Crystal	Space group	System	Functional	Result
RuTi2	I4/mmm	-	GGA-PBEsol	bulk modulus B_0 178 GPa
aluminum(II) oxide	Imm2	on the lattice of GaO	DD-r2SCANH	calculated energy gap 4.16 eV
C2 P1 S1 V4	P-6m2	-	SevenNet-l3i5 (machine-learned potential)	mean atomic volume 11.2 Å³/atom
Hf1 S2 Se2 Te1	P-1	-	SCAN	calculated energy gap 0.88 eV
Mo2SSe3	C2/m	-	rVV10	mean atomic volume 20.7 Å³/atom
LuRhH6	R-3m	-	LDA	bulk modulus B_0 97 GPa
Ag2 Cu1 Sn1	Pmmm	-	r²SCAN	calculated energy gap 0.00 eV
Ag1 Cd1 Sc2	P4/mmm	-	r²SCAN	density of states N(E) averaged over approximately E_F ± 0.2 eV 0.763 states/eV per atom; average v_F 3.552 10⁵ m/s